DFT results

Q: What does TM give for YSi2NbO8 (I-4m2)?
A: The ΔH_f is -3.0 eV per atom.

Q: What does DFT-PBEsol give for Ba2RhCu2 (R-3m)?
A: The ΔH_f is -0.1 eV per atom.

Q: What does rVV10 give for Sc3BiSeTe5 (Cm)?
A: The ΔH_f is -1.0 eV per atom.

Q: What does r²SCAN+D3(BJ) give for SrLa2S2F4 (I4/mmm)?
A: The ΔH_f is -3.8 eV per atom.

Q: What does DFT-PBEsol give for ordered Cd0.8Hg0.2O (I4/m)?
A: The ΔH_f is -0.9 eV per atom.

Task: estimate the MS0 result for IrSb2 (Fm-3m).
Answer: ΔH_f -0.2 eV per atom

Q: What does RPA@r²SCAN give for Li2O (P42/mnm) (initial symmetry Pnnm) (remark: doubtful: it includes the strain energy of another functional's geometry)?
A: The ΔH_f is -2.0 eV per atom.
As measured, Li2O (Fm-3m) has a formation enthalpy of -143.1 kcal/mol (298.15 K).

Task: estimate the vdW-DF-cx result for ordered Hg0.25Zn0.75S0.5Te0.5 (R3m).
Answer: ΔH_f -0.5 eV per atom

Q: What does BEEF-vdW give for ordered HfGe0.5Si0.5O4 (C2/m)?
A: The ΔH_f is -2.7 eV per atom.

Task: estimate the DFT (LDA) result for BaLaRu2Ge2 (P4mm) (remark: doubtful: it includes the strain energy of another functional's geometry).
Answer: ΔH_f -0.5 eV per atom

Q: What does DFT (LDA) give for In5N2AsSb2 (Cm) (remark: doubtful: it includes the strain energy of another functional's geometry)?
A: The ΔH_f is 0.0 eV per atom.

Task: estimate the BEEF-vdW result for ScPt6Cu (P4/mmm).
Answer: ΔH_f -0.6 eV per atom

Task: estimate the SCAN result for SiRu2O6 (P-31m) (remark: doubtful: it includes the strain energy of another functional's geometry).
Answer: ΔH_f -1.6 eV per atom

Q: What does MACE-MPA-0 (machine-learned potential) give for RbCd2BO3BrCl (R3)?
A: The ΔH_f is -1.8 eV per atom.

Task: estimate the TM result for ordered BeSe0.75S0.25 (Amm2).
Answer: ΔH_f -0.8 eV per atom

Task: estimate the mBEEF result for Hf2TiS3 (P-62c).
Answer: ΔH_f -1.5 eV per atom

Task: estimate the r²SCAN+rVV10 result for Sn2TiSe6 (C2/m).
Answer: ΔH_f -0.7 eV per atom

Q: What does DFT-HSE06 give for La2CdSi (Pmmm)?
A: The ΔH_f is -0.5 eV per atom.

Task: estimate the SevenNet-0 (machine-learned potential) result for Mg2LaTaO6 (R-3).
Answer: ΔH_f -2.9 eV per atom

Q: What does DFT-HSE06 give for AgAu2Cu9 (P-3m1)?
A: The ΔH_f is 0.0 eV per atom.

Q: What does SCAN+rVV10 give for Ta2WSi6 (C222) (remark: doubtful: it includes the strain energy of another functional's geometry)?
A: The ΔH_f is -0.3 eV per atom.

Task: estimate the OFR2 result for MgY2Ag (P4/mmm).
Answer: ΔH_f -0.2 eV per atom

Q: What does DFT-HSE06 give for Ru3PtAl4 (Pmmm) (remark: doubtful: it includes the strain energy of another functional's geometry)?
A: The ΔH_f is -1.0 eV per atom.

Q: What does PET-OMat-S (machine-learned potential) give for β1-Cu3Al (Fm-3m)?
A: The ΔH_f is -0.2 eV per atom.
In the lab, Cu3Al (phase not stated) shows a formation enthalpy of -16.8 kcal/mol (298 K).

Task: estimate the rev-vdW-DF2 result for CH2As4 (Pm).
Answer: ΔH_f 0.4 eV per atom

Q: What does PBEsol+D3(BJ) give for CsLiMgS2 (C2/m) (remark: doubtful: it includes the strain energy of another functional's geometry)?
A: The ΔH_f is -1.5 eV per atom.

Q: What does rMS-RPBEl give for TiNbWAl (I4/mmm)?
A: The ΔH_f is -0.2 eV per atom.

Task: estimate the rVV10 result for Ag2HfI6 (R-3).
Answer: ΔH_f -0.9 eV per atom

Q: What does DFT-r2SCAN give for Ag3CuIn2 (Pm)?
A: The ΔH_f is 0.0 eV per atom.

Q: What does DFT (LDA) give for Ag2CuSn (Pmmm) (remark: doubtful: it includes the strain energy of another functional's geometry)?
A: The ΔH_f is 0.1 eV per atom.

Q: What does OFR2 give for Zr3Sb2 (R-3m)?
A: The ΔH_f is -0.5 eV per atom.

Task: estimate the LAK result for CaZrGeO5 (C2/c) (remark: doubtful: it includes the strain energy of another functional's geometry).
Answer: ΔH_f -3.0 eV per atom